Within r²SCAN, VLi3O4 [P2/c] is found to have an E_f of -2.53 eV per atom.
Within r²SCAN, AuScBaS3 [P2_1/m] is found to have an E_f of -1.73 eV per atom.
Within HSE, SnTi2PbO6 [Amm2] (remark: doubtful: it includes the strain energy of another functional's geometry) is found to have an E_f of -2.40 eV per atom.
Within PBEsol+D3(BJ), CsH2I [Pmmn] is found to have an E_f of -0.94 eV per atom.
Within N12, Ga8Te5Se3 [Pm] (remark: doubtful: it includes the strain energy of another functional's geometry) is found to have an E_f of -0.41 eV per atom.
Within LDA, TiCaBaSe4 [P2_1/m] (remark: doubtful: it includes the strain energy of another functional's geometry) is found to have an E_f of -1.62 eV per atom.
Within PET-MAD-S 1.6 (machine-learned potential), Sn2Au3Sr [C2/m] is found to have an E_f of -0.45 eV per atom.
SnNb2 [I4/mmm] was studied in GGA-PBEsol, where its E_f equals -0.20 eV per atom.
BC2V6 [R-3] was studied in PET-MAD-S 1.6 (machine-learned potential), where its E_f equals -0.47 eV per atom.
Within PET-OMat-S (machine-learned potential), Ta3B2 [P4/mbm] is found to have an E_f of -0.67 eV per atom.
Within MS-B86bl, SrGeSe3 [C2/m] (remark: doubtful: it includes the strain energy of another functional's geometry) is found to have an E_f of -0.93 eV per atom.
Tl2KCsSe4 [I422] was studied in PET-MAD-S 1.6 (machine-learned potential), where its E_f equals -0.82 eV per atom.
Within GGA-PBEsol, Co5PdNi6 [Cmmm] is found to have an E_f of 0.02 eV per atom.
Co6Al5Ga3 [Pm] was studied in GGA-PBEsol, where its E_f equals -0.44 eV per atom.
Ni6Ru2SiGe3 [Pm] was studied in PET-OMat-S (machine-learned potential), where its E_f equals -0.32 eV per atom.
Within GGA-PBEsol, Nb2HfCN2 [I4mm] is found to have an E_f of -1.25 eV per atom.